Computed values

crystal	space group	system	method	remark	result
SnIr2LaGe	No. 67	Pt on the Ir site (PtIr) (5-fold site), substitution level 1/12	GGA-PBEsol	-	DOS near E_F (about ±0.4 eV) 0.552 states/eV per atom
Mo6W	No. 139	Nb on the Mo site (NbMo) (site 3 of 3), with 16.7% niobium	optB88-vdW	-	DOS near E_F (about ±0.4 eV) 0.566 states/eV per atom
Rh4MgSr2As3	No. 21	Ru on the Rh site (RuRh) (site 2 of 3), substitution level 1/12	HSE	-	DOS near E_F (about ±0.4 eV) 0.410 states/eV per atom
Mg2Mo3O8	P63mc	-	r²SCAN-L	doubtful: the cell's symmetry or starting geometry may have kept it from a lower structure	DOS near E_F (about ±0.4 eV) 0.056 states/eV per atom
TiTa2C3	No. 164	neutral missing Ta atom (VTa) (site 2 of 2), simulation box of 48 atoms	TM	-	DOS near E_F (about ±0.4 eV) 0.267 states/eV per atom
TaMo3S6Se2	P-6m2	neutral S vacancy (site 2 of 3), 48-atom cell	r²SCAN	-	DOS near E_F (about ±0.4 eV) 0.245 states/eV per atom
Sn4SO2Se3Te2	No. 6	-	r²SCAN	-	DOS near E_F (about ±0.4 eV) 0.175 states/eV per atom
MoW2Ta3	No. 6	neutral missing Ta atom (VTa) (next to 5 Ta and 3 W), simulation box of 36 atoms	MS0	-	DOS near E_F (about ±0.4 eV) 0.740 states/eV per atom
YSb4Te7	No. 164	Nb on the Sb site (NbSb) (6-fold site), substitution level 1/12	LDA	-	DOS near E_F (about ±0.4 eV) 0.578 states/eV per atom
LaRhBN	P4/nmm	Y substituting for La, 1 in 8	rev-vdW-DF2	-	DOS near E_F (about ±0.4 eV) 0.206 states/eV per atom
inverse spinel iron(II,III) oxide	-	Re on the Fe site (ReFe) (6-fold site), with 16.7% rhenium	optPBE-vdW	doubtful	DOS near E_F (about ±0.4 eV) 0.762 states/eV per atom; electron spin polarization in an energy window around E_F -79.85 %; M_tot per cell 19 Bohr magnetons; highest spin moment of any atom 3.632 Bohr magnetons
Nb2W4C3N3	P3m1	Ta substituting for Nb (next to 6 C), 16.7% Ta	GGA-PBEsol	-	DOS near E_F (about ±0.4 eV) 0.271 states/eV per atom
Al2Ga8Zn	No. 123	neutral missing Al atom (VAl), simulation box of 33 atoms	HSE	-	DOS near E_F (about ±0.4 eV) 0.341 states/eV per atom
hafnium monoxide (HfO)	No. 189	-	GGA-PBEsol	-	DOS near E_F (about ±0.4 eV) 0.055 states/eV per atom
Ti4Hf3C2N5	No. 160	Zr on the Hf site (ZrHf) (site 2 of 3), with 11.1% zirconium	GGA-PBEsol	-	DOS near E_F (about ±0.4 eV) 0.326 states/eV per atom
ZrY2CaP4	No. 10	Ti on the Y site (TiY) (site 2 of 2), substitution level 1/8	r²SCAN	-	DOS near E_F (about ±0.4 eV) 0.148 states/eV per atom
Ni2Zr3Ge4	C2/m	neutral Ge vacancy (3-fold site), 27-atom cell	HSEsol	-	DOS near E_F (about ±0.4 eV) 0.366 states/eV per atom
Zn6Sr5	No. 12	Mg on the Zn site (MgZn) (site 3 of 3), substitution level 1/18	r²SCAN+D3(BJ)-ATM	-	DOS near E_F (about ±0.4 eV) 0.785 states/eV per atom
Ni11HfP	No. 12	neutral missing Ni atom (VNi) (next to 10 Ni), simulation box of 26 atoms	GGA-PBEsol	-	DOS near E_F (about ±0.4 eV) 1.410 states/eV per atom; electron spin polarization in an energy window around E_F -2.45 %; highest spin moment of any atom 0.051 Bohr magnetons
Ga2Cu3Sc	No. 194	neutral interstitial H (H_i), simulation box of 36 atoms	GGA-PBEsol	-	DOS near E_F (about ±0.4 eV) 0.358 states/eV per atom
CoIr3	No. 187	Ni on the Co site (NiCo), substitution level 1/9	GGA-PBEsol	-	DOS near E_F (about ±0.4 eV) 1.178 states/eV per atom; electron spin polarization in an energy window around E_F -0.69 %; M_tot per cell 15.61 Bohr magnetons; highest spin moment of any atom 1.652 Bohr magnetons
ZnAg2La5	No. 140	-	LDA	-	DOS near E_F (about ±0.4 eV) 1.154 states/eV per atom
TiIrSi	Pnma	neutral Ti-on-Ir antisite, 24-atom cell	GGA-PBEsol	doubtful: the average over energy may be far from the value at the Fermi level itself, and can even change the other way	DOS near E_F (about ±0.4 eV) 0.644 states/eV per atom
Al6Fe5	No. 71	-	PBEsol+SOC	-	DOS near E_F (about ±0.4 eV) 0.874 states/eV per atom; highest spin moment of any atom 1.782 Bohr magnetons; largest single-atom μ_orb (magnitude) 0.071 Bohr magnetons